With RPBE on r2SCAN geometries, we obtain for La on Au's site in AuAl2 in Fm-3m (remark: not checked against measurements) a solution energy of La relative to bulk La and bulk Au of 3.39 eV. Calculations on silver on the vanadium site in VN in No. 187 (rich limits set by the pure elements or spontaneous vacancies, ignoring other compounds) with DFT-r2SCAN (remark: not checked against measurements) yield a solution energy of Ag under V-rich conditions, relative to bulk Ag of 7.05 eV and a solution energy of Ag under N-rich conditions, relative to bulk Ag of 4.34 eV.